First-principles data

Crystal, Space group, Case, Theory, Remark, Result
amorphous HfSiO4, -, "reaction Hf-O + HCl → Hf-Cl + H-O of one molecule with one Hf-O bond, at one 2 Å bond picked for a low transition state, with the attacked Hf bonded to 6 O, and the leaving O to 1 Si and 1 Hf at an angle of 164° to the bond", PBE0-D3(BJ) on r2SCAN+rVV10 geometries, the same calculation in r2SCAN+rVV10 missed its lab check on reaction energies; a learned potential made the glass; other bonds change too; the search is unsure in glasses with a metal; the molecule falls apart with no barrier; the attacked bond doesn't fully break, product-state energy with the free molecule plus empty glass as the zero of energy (negative = more stable) -0.97 eV
"TiO2:Ca (rutile, 2 Ca_Ti + 2 V_O in 8 f.u.)", -, "lowest arrangement found, stress-free, space group Amm2, the ideal rutile cell's axes a ≤ b, single domain at 0 K and fixed strain", LDA, the same calculation in r2SCAN+rVV10 missed its lab check; the rutile cell is probably only metastable; the rutile cell is partly reconstructed; its symmetry isn't settled; undoped rutile TiO2 comes out much too soft, "differential permittivity along c averaged over fields from −1 to +1 MV/cm 26.0; c-axis induced polarization at E = 1 MV/cm 2.21 μC/cm²; Wst (1 MV/cm, E ∥ c) 1.11 J/cm³"
NiSi2 (nickel silicide), "Fm-3m, cubic", "Si vacancy complexed with an As atom occupying a Si lattice site (V_{Si}–As_{Si}), in the lowest form on its migration path", PBEsol, not checked against measurements, relaxation volume -5.6 Å³
amorphous In-Ga oxide (In:Ga = 1:5), -, "O atom (bonded to 1 In and 3 Ga; 3.00 Å from the defect) at an O vacancy (charge 0; the missing O was bonded to 3 Ga; nearest metals Ga at 1.5 Å, Ga at 1.6 Å, Ga at 2.2 Å, Ga at 3.5 Å and Ga at 3.9 Å)", r2SCAN, not checked against measurements; a learned potential made the glass; with the core hole its sign may differ, "initial-state O 1s core-level binding energy shift relative to the O average in the defect-free film -0.51 eV; initial-state contribution to the O 1s binding energy shift, referenced to the same atom with no defect present -0.16 eV"
reduced-density amorphous InGaZnO4 (ρ = 5.24 g cm⁻³), -, "O atom (bonded to 2 Ga and 1 Zn; 2.58 Å from the defect) at an O vacancy (charge +2; the missing O was bonded to 1 Ga and 2 Zn; nearest metals Zn at 1.9 Å, Zn at 2.0 Å, Ga at 2.2 Å, Zn at 3.3 Å and Ga at 3.5 Å)", HSE06 on r2SCAN geometries, such values missed their lab check; a learned potential made the glass, ¹⁷O quadrupole coupling C_Q (eQV_zz/h) -5.24 MHz
"hydroxylated α-cristobalite SiO2(101) (single silanols, 4.9 OH/nm²)", -, "reaction O-Zr(C5H5)(NMe2)2* + H → O-Zr(C5H5)(NMe2)(NMeCH2)* + H2 (hydrogen abstraction by a radical; following O-H* + ZrCp(NMe2)3 → O-Zr(C5H5)(NMe2)2* + HNMe2; the grafted Zr is bonded to one O of the surface), 1.63 nm² cell", r2SCAN+rVV10, no other adsorption site was searched, zero-point vibrational energy (ZPVE) correction to the adsorption energy prior to reaction 0.01 eV
monoclinic HfO2, "P21/c, monoclinic", "N atom occupying an O lattice site (N_{O}), charge 0, spin 1/2, on the O site with 3 Hf at a mean 2.08 Å, about C1 symmetry, nucleus: O with 3 Hf at 2.04 to 2.14 Å, 2.8 Å from the atom with the most spin", HSE06, this charge is never the stable one, isotropic ¹⁷O HFCC -8.57 MHz; anisotropic part b of the ¹⁷O hyperfine interaction (A∥ = a_iso + 2b) -5.12 MHz; electric quadrupole interaction constant eQV_zz/h of O-17 -0.70 MHz; quadrupole asymmetry parameter 0.54; N↑ − N↓ in the atom's Voronoi cell 0.030 electrons; l = 0 projected spin population in the atom's PAW sphere 0.001 electrons
single Sb atom adsorbed on a suspended 2H-WSe2 monolayer, -, -, r2SCAN+rVV10 with spin–orbit coupling, such values missed their lab check, donor level (+/0) above Ev -0.18 eV; donor level (+/0) below Ec 1.59 eV; (+1/0) charge transition level relative to the vacuum level -5.27 eV; acceptor level (0/-) above Ev 1.58 eV; acceptor level (0/-) below Ec -0.17 eV; (0/-1) charge transition level relative to the vacuum level -3.50 eV
the gas-phase reaction Cu(OAc) → Cu + OAc, -, -, PBE0-D3(BJ), not checked against measurements, bond dissociation enthalpy (BDE) at 298 K 310.9 kJ/mol; ΔS of reaction at T = 298 K and p = 1 bar 125 J/(mol K)
formation of H* and N* from NH* on the Si-terminated (021) plane of C49-type TiSi2 (axis convention a < c < b), -, -, r2SCAN+rVV10//rev-vdW-DF2, the same calculation in rev-vdW-DF2 missed its lab check, "intrinsic activation energy of the surface step, from the adsorbed reactant 1.42 eV"
free-standing slab model of the anatase (I41/amd) TiO2 (110) surface containing 8 cation layers, -, bare, PBEsol on r2SCAN+rVV10 geometries, not checked against measurements, surface formation energy (mean of both faces) 1.18 J m-2; magnitude of the vacuum-level step across the film 0.00 eV
Si–Cl bond scission in Si(OH)3-Cl by F⁻(aq), -, "3 further explicit waters, etchant at 1 mol/L, associative path", DLPNO-CCSD(T)/CBS//B3LYP-D4 plus ωB97M-V/SMD solvation, this method missed its lab check; the change with temperature is unreliable, log10 of the reaction rate per bond in 1/s from the Eyring equation at 80 °C with 1 M etchant 6.8
CuO(cod) adsorbed on Cu(111), -, "cod: 1,5-cyclooctadiene", r2SCAN+rVV10//rev-vdW-DF2, the same calculation in rev-vdW-DF2 missed its lab check, "ΔEf [Cu(s), CH4(g), H2O(g), H2(g) reference] 8.58 eV"
cubic diamond (C), -, "substitutional Cu dopant (Cu_{C}), charge +1, spin 1, about C3v symmetry, nucleus: C with 4 C at 1.52 to 1.55 Å, 3.92 Å from the atom with the most spin, mean of 6 alike", r2SCAN on HSE06 geometries, -, N↑ − N↓ in the atom's Voronoi cell 0.036 electrons
freestanding monolayer h-BN with H substituted at the N site, -, -, r2SCAN+rVV10, "depends on the cell's size; a lower bound, as the guest's own compounds aren't counted; not checked against measurements", "neutral-state formation energy, B-rich, relative to H2 gas for H 3.54 eV; neutral-state formation energy, N-rich, relative to H2 gas for H 6.23 eV"
Br transfer from Al(CH3CH(CH2)CH3)3Br* to the Al-terminated γ-TiAl(110) surface to give Al(CH3CH(CH2)CH3)3* and Br*, -, -, r2SCAN+rVV10//rev-vdW-DF2, this method puts whole depositions too far uphill; the slab's lower magnetic state isn't used, "reaction energy relative to isolated adsorbed species, without coadsorbate interactions 0.00 eV"
gas-phase dissociative ionization e⁻ + BMe2(SMe) → BMe(SMe)⁺ + CH3 + 2 e⁻, -, -, ωB97M-V//ωB97X-D3(BJ), not checked against measurements, thermochemical onset at 0 K 10.62 eV
gas-phase reaction e + RhH(CO)3 → CO⁺ + RhH(CO)2 + 2e, -, -, B2GP-PLYP-D3(BJ)//ωB97X-D3(BJ), not checked against measurements, thermochemical onset at 0 K 15.61 eV
"Bi_5 on Ru(0001)-(2×2)-O (0.25 ML, hcp sites)", -, lowest flat-lying form, r2SCAN+rVV10, the slab's magnetism may be an artefact, shortest Bi-Bi distance in the cluster 3.04 Å; d_min to surface Ru 2.64 Å; Bader charge transfer from the cluster to the support (positive when the cluster loses electrons) 1.48 e; net spin magnetisation of the cluster by Hirshfeld partitioning 0.0 Bohr magnetons; adhesion energy from a single-point free-cluster reference at the supported geometry (positive if bound) 11.60 eV
WSi2, I4/mmm, "free-standing 1.28 nm diameter [001] nanowire, 75 atoms per repeat, as W25Si50", r2SCAN, -, "g(EF), electronic density of states per atom at the Fermi level 0.365 states/(eV atom)"
Ir-Al compound IrAl, "Pm-3m, cubic", "unsupported (110) film with a thickness of 0.64 nm, made, 3 atomic layers, with 7.9 Cl atoms/nm² adsorbed in an ordered layer on the top face, 300 K, current along [1-10]", PBEsol + non-self-consistent spin-orbit coupling on rescaled r2SCAN geometries, not checked against measurements; the adsorbed atoms are so close that they probably repel and overlap, ballistic Landauer conductance per width 3.27 G₀/nm; Sharvin conductance per unit cross section GSh/A 0.400 ×10¹⁵ S/m²; Sharvin conductance per unit area relative to the bulk value 1.30; (σ/τ)/(σ/τ)_bulk at equal constant τ 0.667; ballistic conductance relative to the clean film along the same crystal direction 0.639
Cl substituting for Al at the metastable form of the coincidence interface of RuAl(110) with O-terminated α-quartz SiO2(0001), -, "one solute atom per 1.26 nm², matched at 10:6 surface cells, rotated by 0°, SiO2 strained by 1.1% and -1%", RPBE, "not checked against measurements; an idealized interface, with no sites tried inside the SiO2; the partner has distorted; the clean interface may be only metastable; the host has moments that may be an artifact; the interface was relaxed in a higher electronic state; the solute relaxes over 1 Å off that site", "E_seg,min (from a substitutional site in bulk RuAl, negative if bound) -4.28 eV"
non-crystalline In–Ga–Zn oxide with [In]:[Ga]:[Zn] = 5:1:3, -, "O atom (neighbours Ga at 1.82 Å (which has 4 O), In at 2.08 Å (5 O), In at 2.18 Å (6 O)), defect-free, quenched sample 3, 1 eV broadening, energy scale calibrated to ZnO's measured peak", LAK with a full core hole on r2SCAN geometries, not checked against measurements; a learned potential made the glass, "X-ray absorption cross-section σ at O K-edge peak 1 of 4 0.94 Mb; cross section at the 2nd of 4 maxima in the O K-edge NEXAFS 0.65 Mb; O K-edge XAS peak height (absolute cross section, 3rd of 4 peaks) 0.57 Mb; cross section at the 4th of 4 maxima in the O K-edge XANES 0.47 Mb"
Ga2O3, C2/m, "β-gallia-type structure, axes b < c < a, β = 104°, in uniaxial strain normal to (001), lateral lattice held", r2SCAN, past the first instability in r2SCAN, "minimum phonon frequency over q-points commensurate with a small supercell at a tensile strain of 10.5% (excluding acoustic modes at Γ, imaginary given as negative) 2.19 THz"